| Compound | Space group | System | Functional | Remark | Result |
|---|---|---|---|---|---|
| aminated monoclinic HfO₂(001) with 3.8 bridging NH₂ and 3.8 bridging OH per nm² | - | band of the symmetric Hf-N stretch of NH bonded to two Hf and Mo (mixed with the antisymmetric Hf-O stretch of O bonded to two Hf and Mo; one mode per cell) at the reacting site after the step N-H* + MoO2Cl2 → N-MoO2Cl* + HCl, slab model with a cell area of 1.1 nm² | rev-vdW-DF2 | such values missed their lab check in r2SCAN+rVV10; the product may have lower forms; less sure, as it couples to atoms that were held | harmonic wavenumber 488 cm⁻¹ |
| α-cristobalite SiO2(101) with 4.9 single silanols per nm² | - | band of the O-H stretch of OH bonded to Hf (the higher in wavenumber of 2 such; one mode per cell) at the reacting site before the step O-HfCl(OH)2* + H2O → O-Hf(OH)3* + HCl (earlier: HfCl4 binds at O-H and loses Cl as HCl, then H2O replaces the grafted group's Cl with OH, releasing HCl (twice)), 1.6 nm² cell | rev-vdW-DF2 | such values missed their lab check in r2SCAN+rVV10 | harmonic wavenumber 3729 cm⁻¹ |
| Mo(110) (clean) | - | band of the symmetric C-H stretch of CH3 bonded to In (one mode per cell) at the reacting site after the step InMe3 → InMe2* + Me*, slab model with a cell area of 1.1 nm² | PBEsol | such values missed their lab check in r2SCAN+rVV10; the product may have lower forms | harmonic wavenumber 2966 cm⁻¹ |
| β-Si3N4(0001) with 6.0 NH2 and 6.0 NH per nm² | - | band of the twist of NH2 bonded to Hf and Si (mixed with the rock of NH2 bonded to Hf and Si; the lower in wavenumber of 2 such; one mode per cell) at the reacting site after the step N-HfCl2(NH2)* + NH3 → N-HfCl(NH2)2* + HCl (earlier: HfCl4 binds at N-H and loses Cl as HCl, then NH3 replaces the grafted group's Cl with NH2, releasing HCl), 1.5 nm² cell | r²SCAN+rVV10 | such values missed their lab check in r2SCAN+rVV10; the product may have lower forms | harmonic wavenumber 939 cm⁻¹; harmonic vibrational frequency upon H-to-D isotopic substitution 744 cm⁻¹ |
| Si(100)-(2×1) surface made up of H–Si–Si–NH₂ dimers with all NH₂ groups on one side of the row | - | band of the antisymmetric N-H stretch of NH2 bonded to Hf and Si (one mode per cell) at the reacting site after the step N-H* + Hf(NEtMe)4 → N-Hf(NEtMe)3* + HNEtMe, slab model with a cell area of 1.2 nm² | PBEsol | the product may have lower forms | harmonic wavenumber 3379 cm⁻¹ |
| Ru(0001) (clean) | - | band of the Mo-Cl stretch of Cl bonded to Mo (mixed with the Ru-O stretch of O bonded to Mo and Ru; one mode per cell) at the reacting site before the step MoO2Cl* → MoO2* + Cl* (earlier: MoO2Cl2 dissociates at its bond to Cl), slab model with a cell area of 1.0 nm² | rev-vdW-DF2 | such values missed their lab check in r2SCAN+rVV10 | harmonic wavenumber 393 cm⁻¹ |
| 4H-SiC | - | Al dopant on a Si site next to a C interstitial, 4H polytype, charge +3, Cs symmetry, local vibrational mode: the 2nd highest of 7 found about its light atoms, mostly of atoms other than the defect's C and Al | HSE06 at r²SCAN's lattice | further local modes may be missing | harmonic wavenumber 1144 cm⁻¹ |
| HfSiO4 | I41/amd | B on Si's site next to La on Hf's site, charge -1, Cs symmetry, local vibrational mode: the highest of 2, in a phonon gap | HSE06 at r²SCAN's lattice | its lab check passed, but had no case like this | harmonic wavenumber 760 cm⁻¹ |
| zinc-blende InP | F-43m | Be on In's site next to P on In's site, charge -1, Cs symmetry, local vibrational mode: the 7th highest of 13 found about its light atoms, mostly of atoms other than the defect's Be and P, in a phonon gap | r2SCAN | its lab check passed, but had no case like this; further local modes may be missing; the cell may be too small | harmonic wavenumber 265 cm⁻¹ |
| hexagonal La₂O₃ | - | Si dopant on a La site next to an interstitial H atom, charge +2, C1 but nearly Cs symmetry, local vibrational mode: the 7th highest of 7, a bend or wag of H across its bond to O | r2SCAN | may depend on the cell's size and k-points | harmonic wavenumber 657 cm⁻¹ |
| H–Ge(111) (one Ge–H bond per surface Ge) | - | band of the symmetric Mo-O stretch of O bonded to Mo (one mode per cell) at the reacting site after the step Ge-H* + MoO2Cl2 → Ge-MoO2Cl* + HCl, slab model with a cell area of 1.2 nm² | r²SCAN+rVV10 | the product may have lower forms | harmonic wavenumber 1007 cm⁻¹; harmonic vibrational frequency upon H-to-D isotopic substitution 1007 cm⁻¹ |
| saturated AlN(10-10) with one Al–NH₂ bond per topmost Al and one N–H bond per topmost N | - | band of the Al-N stretch of NH2 bonded to Al (mixed with the motion of the slab's own bonds; 5 modes per cell) at the reacting site before the step N-H* + N-Hf(NH2)3* → (N)2Hf(NH2)2* + NH3 (earlier: HfCl4 binds at N-H and loses Cl as HCl, then NH3 replaces the grafted group's Cl with NH2, releasing HCl (three times)), slab model with a cell area of 0.9 nm² | r²SCAN+rVV10 | - | intensity-weighted centroid of the harmonic frequencies 750 cm⁻¹; harmonic vibrational frequency upon H-to-D isotopic substitution 664 cm⁻¹ |